According to r²SCAN, intermetallic Sc$_2$ZnGa (space group P4/mmm) has a resistivity–mean free path product in the basal plane of 14.14 10⁻¹⁶ Ω m² and a ρλ product along [001] of 14.61 10⁻¹⁶ Ω m².

At the PBEsol level, intermetallic Pd$_2$Ag$_2$Al (space group I4/mmm) shows a resistivity–mean free path product in the basal plane of 13.30 10⁻¹⁶ Ω m², a ρλ product along [001] of 10.45 10⁻¹⁶ Ω m², a ν (Hill average) of 0.344, a polycrystalline longitudinal elastic wave velocity v$_l$ of 4.648 km s⁻¹, a shear sound speed (polycrystalline) of 2.266 km s⁻¹ and a Θ$_D$ (elastic) of 306.4 K.

At the r²SCAN level, D022 TaNi$_3$ (space group I4/mmm) shows a resistivity–mean free path product in the basal plane of 12.62 10⁻¹⁶ Ω m² and a ρλ product along [001] of 14.69 10⁻¹⁶ Ω m².

At the PBEsol level, Y2InC (space group R-3m) shows a resistivity–mean free path product in the basal plane of 17.53 10⁻¹⁶ Ω m², a ρλ product along [001] of 26.31 10⁻¹⁶ Ω m², a ν (Hill average) of 0.321, a polycrystalline longitudinal elastic wave velocity v$_l$ of 4.380 km s⁻¹, a shear sound speed (polycrystalline) of 2.249 km s⁻¹ and a Θ$_D$ (elastic) of 267.3 K.

At the PBEsol level, Cu$_2$AgB (copper silver boride) (space group R3m) shows a resistivity–mean free path product in the basal plane of 8.609 10⁻¹⁶ Ω m², a ρλ product along [001] of 13.45 10⁻¹⁶ Ω m², a ν (Hill average) of 0.367, a polycrystalline longitudinal elastic wave velocity v$_l$ of 4.811 km s⁻¹, a shear sound speed (polycrystalline) of 2.207 km s⁻¹ and a Θ$_D$ (elastic) of 326.4 K.

At the r²SCAN level, intermetallic WPtAl$_2$ (space group P4/mmm) shows a resistivity–mean free path product in the basal plane of 10.08 10⁻¹⁶ Ω m² and a ρλ product along [001] of 7.434 10⁻¹⁶ Ω m².

According to PBEsol, intermetallic Sc$_3$Ni$_2$Ga (space group P4/mmm) has a resistivity–mean free path product in the basal plane of 9.183 10⁻¹⁶ Ω m², a ρλ product along [001] of 13.26 10⁻¹⁶ Ω m², a ν (Hill average) of 0.299, a polycrystalline longitudinal elastic wave velocity v$_l$ of 5.592 km s⁻¹, a shear sound speed (polycrystalline) of 2.994 km s⁻¹ and a Θ$_D$ (elastic) of 393.1 K.

According to r²SCAN, AlB (aluminum boride) (space group R$\bar{3}$m) has a resistivity–mean free path product in the basal plane of 7.569 10⁻¹⁶ Ω m² and a ρλ product along [001] of 8.024 10⁻¹⁶ Ω m².

At the r2SCAN+SOC level, intermetallic VAu (space group P4/mmm) (on the lattice of VPt) shows a resistivity–mean free path product in the basal plane of 5.299 10⁻¹⁶ Ω m² and a ρλ product along [001] of 9.218 10⁻¹⁶ Ω m².

According to WC, intermetallic TiZn (space group P4/mmm) has a resistivity–mean free path product in the basal plane of 5.715 10⁻¹⁶ Ω m² and a ρλ product along [001] of 12.87 10⁻¹⁶ Ω m².

At the r²SCAN level, intermetallic PdAu$_2$In (space group P4/mmm) shows a resistivity–mean free path product in the basal plane of 9.455 10⁻¹⁶ Ω m² and a ρλ product along [001] of 9.939 10⁻¹⁶ Ω m².

At the PBEsol level, intermetallic SrPdZn$_2$ (space group R3m) shows a resistivity–mean free path product in the basal plane of 9.959 10⁻¹⁶ Ω m², a ν (Hill average) of 0.319, a polycrystalline longitudinal elastic wave velocity v$_l$ of 3.712 km s⁻¹, a shear sound speed (polycrystalline) of 1.914 km s⁻¹ and a Θ$_D$ (elastic) of 227.9 K.

According to MS-PBEl, Ta (space group Im-3m) (+2.4% uniaxial strain along [111]) has a resistivity–mean free path product in the basal plane of 4.176 10⁻¹⁶ Ω m², a ρλ product along [001] of 4.067 10⁻¹⁶ Ω m², an E$_{strained}$ − E$_{unstrained}$ of 5.265 meV/atom and a σ (uniaxial, tension positive) of 4.228 GPa.

According to PBEsol, vanadium(II) sulfide (space group P$\bar{6}$m2) (on the lattice of TiS) has a resistivity–mean free path product in the basal plane of 12.01 10⁻¹⁶ Ω m² and a ρλ product along [001] of 7.004 10⁻¹⁶ Ω m².

According to r²SCAN, intermetallic MgZrZn$_2$ (space group P4/mmm) has a resistivity–mean free path product in the basal plane of 11.29 10⁻¹⁶ Ω m² and a ρλ product along [001] of 14.33 10⁻¹⁶ Ω m².

According to r²SCAN, InGaTe$_2$ (indium gallium telluride) (space group R$\bar{3}$m) has a resistivity–mean free path product in the basal plane of 13.26 10⁻¹⁶ Ω m² and a ρλ product along [001] of 14.19 10⁻¹⁶ Ω m².

According to r²SCAN, intermetallic Pt$_3$Cd (space group P4/mmm) has a resistivity–mean free path product in the basal plane of 5.916 10⁻¹⁶ Ω m² and a ρλ product along [001] of 17.91 10⁻¹⁶ Ω m².

At the PBEsol level, intermetallic IrRh (space group P4/mmm) shows a resistivity–mean free path product in the basal plane of 3.576 10⁻¹⁶ Ω m² and a ρλ product along [001] of 3.798 10⁻¹⁶ Ω m².

According to GAM, intermetallic LaIrNi (space group P$\bar{6}$m2) has a resistivity–mean free path product in the basal plane of 76.24 10⁻¹⁶ Ω m², a ρλ product along [001] of 51.84 10⁻¹⁶ Ω m², a ν (Hill average) of 0.334, a polycrystalline longitudinal elastic wave velocity v$_l$ of 3.677 km s⁻¹, a shear sound speed (polycrystalline) of 1.836 km s⁻¹ and a Θ$_D$ (elastic) of 222.0 K.

At the r²SCAN level, V (space group Im-3m) (+1.5% uniaxial strain along [111], other dimensions held) shows a resistivity–mean free path product in the basal plane of 3.602 10⁻¹⁶ Ω m², a ρλ product along [001] of 3.490 10⁻¹⁶ Ω m², an E$_{strained}$ − E$_{unstrained}$ of 2.218 meV/atom and a σ (uniaxial, tension positive) of 3.134 GPa.

At the r²SCAN level, Ca2LaLu (space group P4mm) shows a resistivity–mean free path product in the basal plane of 31.83 10⁻¹⁶ Ω m² and a ρλ product along [001] of 39.77 10⁻¹⁶ Ω m².

At the PBEsol level, CaCu$_2$SiP (space group I4mm) shows a resistivity–mean free path product in the basal plane of 17.61 10⁻¹⁶ Ω m², a ρλ product along [001] of 19.05 10⁻¹⁶ Ω m², a ν (Hill average) of 0.231, a polycrystalline longitudinal elastic wave velocity v$_l$ of 6.319 km s⁻¹, a shear sound speed (polycrystalline) of 3.736 km s⁻¹ and a Θ$_D$ (elastic) of 496.6 K.

At the r2SCAN+rVV10 level, NiSi2 (space group Fm-3m) (+1.2% biaxial strain in the (111) plane) shows a resistivity–mean free path product in the basal plane of 13.45 10⁻¹⁶ Ω m², a ρλ product along [001] of 14.58 10⁻¹⁶ Ω m², an E$_{strained}$ − E$_{unstrained}$ of 3.894 meV/atom and an average in-plane stress (tensile positive) of 3.783 GPa.

According to r²SCAN, intermetallic Sc$_2$LaCu (space group P4mm) has a resistivity–mean free path product in the basal plane of 14.45 10⁻¹⁶ Ω m² and a ρλ product along [001] of 64.17 10⁻¹⁶ Ω m².